First-principles data

PBE run on TeMoO6, ultrathin sheet finished: near-Fermi-level density of states (DOS, window half-width ≈ 0.2 eV) = 0.129 states/eV per atom
PBEsol run on rhombohedral MgY4ScOs2 in R-3m, rhombohedral finished: near-Fermi-level density of states (DOS, window half-width ≈ 0.2 eV) = 0.850 states/eV per atom
PBEsol run on monoclinic NiAu2Cu in C2/m, monoclinic, at 3 gigapascals (remark: doubtful) finished: near-Fermi-level density of states (DOS, window half-width ≈ 0.2 eV) = 0.570 states/eV per atom
PBEsol run on monoclinic MgGaTe2I in P2/m, monoclinic (remark: doubtful) finished: near-Fermi-level density of states (DOS, window half-width ≈ 0.2 eV) = 0.157 states/eV per atom
PBEsol run on NbWTe4 in P-6m2, -2% biaxial strain in the (0001) plane finished: near-Fermi-level density of states (DOS, window half-width ≈ 0.2 eV) = 0.680 states/eV per atom
r2SCAN run on orthorhombic CoPt2NiAl4 in Amm2, orthorhombic, +4.5% biaxial strain parallel to (001) finished: near-Fermi-level density of states (DOS, window half-width ≈ 0.2 eV) = 0.550 states/eV per atom, E_strained − E_unstrained = 45.59 meV atom⁻¹, average in-plane stress (σxx + σyy)/2 (tensile > 0) = 11.57 GPa
rev-vdW-DF2 run on rhombohedral TiW2Se6 in R-3, rhombohedral finished: near-Fermi-level density of states (DOS, window half-width ≈ 0.2 eV) = 0.423 states/eV per atom
WC run on monoclinic PtV2P2Br2 in C2/m, monoclinic, ε_[100] = +2%, uniaxial finished: near-Fermi-level density of states (DOS, window half-width ≈ 0.2 eV) = 0.499 states/eV per atom
LDA run on NaCl-type vanadium monohydride finished: near-Fermi-level density of states (DOS, window half-width ≈ 0.2 eV) = 0.778 states/eV per atom, average vF = 3.170 10⁵ m/s
rev-vdW-DF2 run on NbW2S5Se, ultrathin sheet, uniaxial strain of -1.5% parallel to the shortest primitive vector finished: near-Fermi-level density of states (DOS, window half-width ≈ 0.2 eV) = 0.375 states/eV per atom, E_strained − E_unstrained = 3.055 meV atom⁻¹, 2D uniaxial stress σ (positive in tension) = -2.018 N/m
r2SCAN run on rhombohedral ZrWTi2C4 in R-3m, rhombohedral, biaxially strained by +3% in the (0001) plane, cell otherwise fixed finished: near-Fermi-level density of states (DOS, window half-width ≈ 0.2 eV) = 0.278 states/eV per atom, E_strained − E_unstrained = 38.36 meV atom⁻¹, average in-plane stress (σxx + σyy)/2 (tensile > 0) = 17.98 GPa
LDA run on tetragonal Ba2TaOsO6 in P4/mmm, tetragonal finished: near-Fermi-level density of states (DOS, window half-width ≈ 0.2 eV) = 0.395 states/eV per atom
PBEsol+SOC run on Ti2SiGe in Pmmm, +3% biaxial strain in the (001) plane finished: near-Fermi-level density of states (DOS, window half-width ≈ 0.2 eV) = 0.569 states/eV per atom, average vF = 4.295 10⁵ m/s
r2SCAN run on tetragonal La2FeScO6 in P4/mmm, tetragonal finished: near-Fermi-level density of states (DOS, window half-width ≈ 0.2 eV) = 0.183 states/eV per atom, spin polarization ratio near the Fermi energy = 12.35 %, maximum site-projected spin moment = 3.371 μ_B
PBEsol run on TiPtSi2 in Pmmm finished: near-Fermi-level density of states (DOS, window half-width ≈ 0.2 eV) = 0.544 states/eV per atom, average vF = 4.468 10⁵ m/s
vdW-DF-C09 run on cubic WCoNi2 in F-43m, cubic finished: near-Fermi-level density of states (DOS, window half-width ≈ 0.2 eV) = 1.118 states/eV per atom, average vF = 2.032 10⁵ m/s
PBE run on FePt2 in I4/mmm, on the lattice of FeNi2 finished: near-Fermi-level density of states (DOS, window half-width ≈ 0.2 eV) = 0.989 states/eV per atom, average vF = 4.410 10⁵ m/s, spin polarization ratio near the Fermi energy = 22.00 %, maximum site-projected spin moment = 2.105 μ_B
r2SCAN run on orthorhombic Hf2MoTi2N5 in Imm2, orthorhombic, at the lattice parameters of Hf2ZrTi2N5 finished: near-Fermi-level density of states (DOS, window half-width ≈ 0.2 eV) = 0.526 states/eV per atom
PBE run on tetragonal Sr2FeVO6 in P4/mmm, tetragonal finished: near-Fermi-level density of states (DOS, window half-width ≈ 0.2 eV) = 0.252 states/eV per atom, spin polarization ratio near the Fermi energy = -34.66 %, maximum site-projected spin moment = 2.848 μ_B
PBEsol run on hexagonal Rh6PbGe in P-6m2, hexagonal finished: near-Fermi-level density of states (DOS, window half-width ≈ 0.2 eV) = 0.853 states/eV per atom
PBEsol run on orthorhombic ordered Sn0.5Si0.5Ge2Pb in Amm2, orthorhombic, +1.5% biaxial strain parallel to (010) (remark: doubtful: the average over energy may be far from the value at the Fermi level itself, and can even change the other way) finished: near-Fermi-level density of states (DOS, window half-width ≈ 0.2 eV) = 0.120 states/eV per atom
LDA run on delta-TiH2 in Fm-3m, +2.4% uniaxial strain along [111] finished: near-Fermi-level density of states (DOS, window half-width ≈ 0.2 eV) = 0.515 states/eV per atom, average vF = 1.916 10⁵ m/s, E_strained − E_unstrained = -0.717 meV atom⁻¹, σ (uniaxial, tension positive) = 0.006 GPa
vdW-DF-cx run on fcc niobium metal finished: near-Fermi-level density of states (DOS, window half-width ≈ 0.2 eV) = 1.499 states/eV per atom, average vF = 5.176 10⁵ m/s
r2SCAN run on cubic MnZn in Pm-3m, cubic (remark: not the ground state) finished: near-Fermi-level density of states (DOS, window half-width ≈ 0.2 eV) = 0.587 states/eV per atom, average vF = 4.680 10⁵ m/s, spin polarization ratio near the Fermi energy = -47.14 %, maximum site-projected spin moment = 3.583 μ_B [lab value: Mn0.50Zn0.50 (alloy, β1, CsCl type, Pm-3m): ordered moment = 3.4 μB (for Mn, canted, total Mn moment, neutron diffraction)]
PBE run on monoclinic Ba2Ti2N3F3 in Cm, monoclinic finished: near-Fermi-level density of states (DOS, window half-width ≈ 0.2 eV) = 0.258 states/eV per atom
PBE run on orthorhombic Ta2VC3 in Immm, orthorhombic, +2.4% biaxial strain parallel to (001) finished: near-Fermi-level density of states (DOS, window half-width ≈ 0.2 eV) = 0.486 states/eV per atom, E_strained − E_unstrained = 22.75 meV atom⁻¹, average in-plane stress (σxx + σyy)/2 (tensile > 0) = 14.29 GPa
RPBE run on rhombohedral ZrTaC2 in R-3m, rhombohedral finished: near-Fermi-level density of states (DOS, window half-width ≈ 0.2 eV) = 0.282 states/eV per atom, average vF = 7.324 10⁵ m/s
PBE run on Cu4Zn in P-6m2, +5.4% shear strain between [0001] and [11-20] finished: near-Fermi-level density of states (DOS, window half-width ≈ 0.2 eV) = 0.298 states/eV per atom, E_strained − E_unstrained = 2.981 meV atom⁻¹, shearing stress (τ) = 1.719 GPa
GFN1-xTB (tight binding) run on trigonal GeSi3C3Sn in P3m1, trigonal, ε_[11-20] = +0.8%, uniaxial finished: near-Fermi-level density of states (DOS, window half-width ≈ 0.2 eV) = 0.053 states/eV per atom, E_strained − E_unstrained = 0.537 meV atom⁻¹, σ (uniaxial, tension positive) = 1.615 GPa
LAK run on orthorhombic PbSi3C2Ge2 in Cmm2, orthorhombic, ε_[001] = -2%, uniaxial finished: near-Fermi-level density of states (DOS, window half-width ≈ 0.2 eV) = 0.252 states/eV per atom
LDA (VWN) run on RhPt in R-3m, -4.5% biaxial strain in the (10-10) plane, other dimensions held finished: near-Fermi-level density of states (DOS, window half-width ≈ 0.2 eV) = 1.405 states/eV per atom, average vF = 4.978 10⁵ m/s
PBEsol run on tetragonal TaNbS5 in I4mm, tetragonal finished: near-Fermi-level density of states (DOS, window half-width ≈ 0.2 eV) = 0.459 states/eV per atom